First-principles data

r2SCAN predicts that La3BiO6 (P21/m) (remark: with spin-orbit coupling) has an energy above competing phases of 47 meV/atom.